* rearranged form of bare monoclinic HfO2(001), then modified (added HCl: 0.9 per nm²), recoil ejection of Hf from the surface, kick along the outward normal to the Hf atom, which has 5 Hf-O and 1 Hf-Cl bonds to the surface and lies 1.97 Å below the highest atom, 1.06 nm² cell at 0 K: r2SCAN molecular dynamics (remark: not checked against measurements; it probably comes clear as an ion, and the cost of making it neutral is counted; may be off, as the trajectory didn't conserve energy well) est. post-escape outward K.E. of HfClO₂ (recoil energy 17.58 eV) 0.18 eV
* sinoite (Si₂N₂O), defect pair of an oxygen-site vacancy and antisite nitrogen on the oxygen sublattice (VO–NO), in its lowest form at each charge: HSE06 (remark: not checked against measurements) relaxation volume ΔV_rel of the 0 charge state -5.9 Å³
* hydroxylated monoclinic ZrO2(-111), with 4.5 bridging OH per nm², surface Zr atom (bonded to 6 O and H; 1.3 Å below the adsorbate-free surface's top heavy atom) beside the adsorbed product of the step O-H* + SiH2Cl2 → O-SiH2Cl* + HCl, coverage 0.75 per nm²: r2SCAN ΔSCF on r2SCAN+rVV10 geometries (remark: its lab check passed, but had no case like this; its calibration, in a metal, may not carry over; the product may have lower forms; less sure for a transition metal in a compound) Zr 3d5/2 BE (vs. E_vac of the adsorbate-free surface, one-point calibration to experiment) 186.22 eV
* Pd_2 cluster supported on a MoTe₂ monolayer, lowest form found, unreacted with the surface: r2SCAN+rVV10 (remark: this method missed its lab check) energy released per atom when isolated adatoms aggregate into the cluster (positive if exothermic) -0.09 eV, energy required to detach a single atom from the cluster onto the bare surface as an isolated adatom -0.19 eV, binding energy per atom relative to free atoms (positive = bound) 2.77 eV
* gaseous Zr(CF3)(OMe)3, name: trimethoxo(trifluoromethyl)zirconium: G0W0@ωB97X-D3(BJ)//ωB97X-D3(BJ) (remark: not checked against measurements) E_B of occupied level 13 (numbered from the HOMO, degenerate levels grouped) 18.6 eV, E_B of occupied level 14 (numbered from the HOMO, degenerate levels grouped) 21.9 eV, E_B of occupied level 15 (numbered from the HOMO, degenerate levels grouped) 22.2 eV, E_B of occupied level 16 (numbered from the HOMO, degenerate levels grouped) 30.3 eV, E_B of occupied level 17 (numbered from the HOMO, degenerate levels grouped) 36.6 eV, E_B of occupied level 18 (numbered from the HOMO, degenerate levels grouped) 37.6 eV
* the first transition state in the aqueous cleavage of the Sc-O bond of Sc(OH)2(H2O)-OSi(OH)3 (a cluster model of a silicate of Sc) by HCl, 3 further explicit waters, etchant at 1 mol/L, its parts already together, a path on which the metal first binds the new group; at this point: Sc-Cl forms: B3LYP-D4/C-PCM distance between the central Sc and the leaving O 1.978 Å, magnitude of the imaginary vibrational frequency 43 cm⁻¹, interatomic distance r(Sc-Cl) for the developing bond 3.501 Å, angle of the bond being formed to the leaving-group bond 76 °
* adsorbate-free Ge(100) with tilted dimers in a p(2×2) arrangement, band of the rock of CH3 bonded to Si (mixed with the antisymmetric Si-C stretch of CH3 bonded to Si; the 2nd highest in wavenumber of 3 such; 2 modes per cell) at the reacting site after the step SiMe3(NMe2) → SiMe3* + NMe2*, 1.3 nm² cell: PBEsol (remark: the product may have lower forms) intensity-weighted band center in the harmonic approximation 722 cm⁻¹
* amorphous In-Ga-Zn oxide (In:Ga:Zn = 2:3:1), O atom (bonded to 2 In and 1 Ga; 3.02 Å from the defect) at an O vacancy holding two H (charge +2; as one H on metal and a hydroxyl; the missing O was bonded to 1 In, 2 Ga and 1 Zn; nearest metals Ga at 1.8 Å, Ga at 2.3 Å, In at 2.4 Å, Zn at 2.8 Å and Ga at 3.4 Å): LAK on r2SCAN geometries (remark: such values missed their lab check; a learned potential made the glass; the sign means little, as η is near 1) electric quadrupole coupling constant C_Q of the O-17 nucleus -2.07 MHz
* (101)-oriented alpha-cristobalite SiO₂ with 4.9 Q3 Si-OH surface sites per nm², band of the umbrella of CH3 bonded to Si (3 modes per cell) at the reacting site before the step O-SiMe3* + ZrCp(NMe2)3 → O-Zr(C5H5)(NMe2)2* + SiMe3(NMe2) (earlier: SiMe3(NMe2) binds at O-H and loses NMe2 as HNMe2), 1.6 nm² cell: rev-vdW-DF2 (remark: such values missed their lab check in r2SCAN+rVV10) intensity-weighted band center in the harmonic approximation 1243 cm⁻¹
* surface reaction CH₃CH(CH₃)OH_ads → CH₃C(CH₃)OH_ads + H_ads on Mo(110) with 1.7 × 10¹⁴ cm⁻² of preadsorbed C₆H₆, 1.75 nm² cell: rev-vdW-DF2 breaking C-H bond distance at the TS 1.53 Å, magnitude of the TS imaginary frequency with the slab atoms held fixed 1061 cm⁻¹, q_Bader(ads) at the TS -0.45 e, zero-point energy correction to the forward activation energy -0.20 eV
* ordered Hf₀.₅Zr₀.₅O₂ (space group P2₁), rhodium atom occupying a hafnium lattice site (RhHf), an ordered alloy: HSE06 (remark: less sure for a partly filled d or f shell; the host's gap may be too narrow) charge-state transition level (2+/1+) referenced to the VBM 0.46 eV, charge-state transition level (2+/1+) under the CBM 5.28 eV, charge-state transition level (1+/0) referenced to the VBM 1.14 eV, charge-state transition level (1+/0) under the CBM 4.60 eV, charge-state transition level (0/1-) referenced to the VBM 1.91 eV, charge-state transition level (0/1-) under the CBM 3.83 eV
* gaseous ZrCl4(thf), name: tetrachloro(tetrahydrofuran)zirconium: binary-encounter-Bethe (BEB) theory on G0W0 levels//ωB97X-D3(BJ) (remark: not checked against measurements) Maxwellian EII rate coefficient at kT_e = 2 eV 5.3e-16 m³/s, Maxwellian EII rate coefficient at kT_e = 3 eV 5.2e-15 m³/s, Maxwellian EII rate coefficient at kT_e = 5 eV 3.8e-14 m³/s, Maxwellian EII rate coefficient at kT_e = 10 eV 2.1e-13 m³/s
* bare Ir(111), band of the C-H stretch of CH bonded to two C and Ru (5 modes per cell) at the reacting site after the step RuCp2 → Ru(C5H5)* + C5H5*, 1.0 nm² cell: rev-vdW-DF2 (remark: such values missed their lab check in r2SCAN+rVV10; the product may have lower forms) intensity-weighted band center in the harmonic approximation 3154 cm⁻¹
* amorphous-phase Hf₂Si₂O₅N₂, one N2 molecule, at one cell's bottleneck, in a ring of 3 Hf, 1 Si, 3 N and 1 O atoms, centred 2.15 Å from the nearest atom of the undisturbed glass, closest contact N to N 2.34 Å, at the transition state: r2SCAN+rVV10 (remark: a learned potential made the glass; for the intact gas, which may also react with the glass; the gas is partly an ion, which semilocal DFT favours) net molecular charge (Bader) -0.30 e, guest molecule bond length 1.143 Å, greatest distance moved by any atom of the glass 0.35 Å, distortion energy of the glass matrix 0.75 eV
* 6-atom Mg cluster on H-covered Si(100)-(2×1), each dimer atom bearing one H, unreacted with the surface: HSE06+D3(BJ)//r2SCAN+rVV10 (remark: the same calculation in r2SCAN+rVV10 missed its lab check; a lower flat form between the capping groups may have been missed; a larger cell may hold a lower, longer shape; rests on an intact structure that is metastable against reacting with the surface) total energy difference, heaped or upright configuration minus flat-lying configuration -0.53 eV
* 4H-SiC (space group P63mc), N on C's site next to O on C's site, on the hexagonal site of C and the quasi-cubic site of C, net spin 1 μB at charge 0 and 0 μB at charge -1, in a metastable form at charge 0: HSE06 + one-dimensional multiphonon theory (remark: one charge is never the lowest (negative U); it has rearranged away from the named sites; one vibration describes it poorly; such values missed their lab check badly, and real capture can be far faster) direct multiphonon electron capture cross-section at 300 K, charge state 0 3.2e-17 cm², direct multiphonon electron capture cross-section at 150 K, charge state 0 7.6e-20 cm², direct multiphonon electron capture cross-section at 450 K, charge state 0 2.3e-16 cm², direct multiphonon electron capture coefficient at 300 K for the defect in charge state 0 6.3e-10 cm³/s, E_a of the electron capture cross section around 300 K, defect initially in charge state 0 0.16 eV